First-principles data

r2SCAN+rVV10 with independent particles and HSE06's gap, at long wavelengths predicts that RbBr3 [I4/mcm] (gap: HSE06, wavelength: 589, thickness: 500) has a n(0) (IPA) of 2.24 and a static birefringence Δn (IPA) of 0.882.
r2SCAN with independent particles and HSE06's gap, at long wavelengths gives SnLuNa3O5 [C2/m] (gap: HSE06, wavelength: 589, thickness: 500) a n(0) (IPA) of 1.79 and a static birefringence Δn (IPA) of 0.067.
r2SCAN with independent particles and G0W0's gap, at long wavelengths predicts that LiSrP [P63/mmc] (gap: G0W0, wavelength: 589, thickness: 500) has a n(0) (IPA) of 2.53 and a static birefringence Δn (IPA) of 0.193.
r2SCAN+rVV10 with independent particles and HSE06's gap, at long wavelengths predicts that RuRbBr6 [R-3m] (gap: HSE06, wavelength: 589, thickness: 500) has a n(0) (IPA) of 2.87 and a static birefringence Δn (IPA) of 0.177.
r2SCAN+rVV10 with independent particles and HSE06's gap, at long wavelengths gives HgCu2I4 [I-42m] (gap: HSE06, wavelength: 1550, thickness: 500) a n(0) (IPA) of 2.44 and a static birefringence Δn (IPA) of 0.010.
r2SCAN with independent particles and HSE06's gap, at long wavelengths gives Cu3La3Sb4 [I-43d] (gap: HSE06, wavelength: 589, thickness: 500) a n(0) (IPA) of 4.53 and a static birefringence Δn (IPA) of 0.000.
r2SCAN+rVV10 with independent particles and HSE06's gap, at long wavelengths predicts that ThCu2BaSe4 [C2/m] (gap: HSE06, wavelength: 589, thickness: 500) has a n(0) (IPA) of 2.64 and a static birefringence Δn (IPA) of 0.107.
r2SCAN+rVV10 with independent particles and G0W0's gap, at long wavelengths predicts that Cs2SiH2Br4 [I4/mmm] (gap: G0W0, wavelength: 589, thickness: 500) has a n(0) (IPA) of 1.63 and a static birefringence Δn (IPA) of 0.083.